Zr(cyclo[CCHCHCHCH])Cp adsorbed on Al-terminated D023-ZrAl3(110) | rev-vdW-DF2 (remark: an adsorbate's ring lies on the surface, and has nearly left its metal) | minimum adsorbate–surface Zr–Al distance 2.84 Å | minimum adsorbate–surface C–Al distance 2.11 Å | max. Zr-C bond length (adsorbate) 2.54 Å | r<sub>max</sub>(C–C), adsorbate-internal bonds 1.45 Å